DFT results

| Crystal | Space group | Functional | Formation energy [eV atom⁻¹] |
|---|---|---|---|
| Li3Pd | I4/mmm | PW91 | -0.32 |